## hydroxylated wurtzite ZnO(0001), with 5.6 bridging OH per nm², surface Zn atom (bonded to H and 3 O; 1.0 Å below the adsorbate-free surface's top heavy atom) beside reacted SiHMe3 (split into C3H9Si (on O) and H (on Zn)), coverage 0.92 per nm²
HSE06 ΔSCF on r2SCAN+rVV10 geometries results
remark: its lab check passed, but had no case like this; the slab has an unscreened polarization field; the slab's own field lowers the top's lines by roughly 0.2 eV against the substrate's; its calibration, in a metal, may not carry over; other products may be lower
Zn 2p3/2 core-level binding energy (CLBE, from the surface's pre-adsorption vacuum level, aligned to one measured peak): 1023.93 eV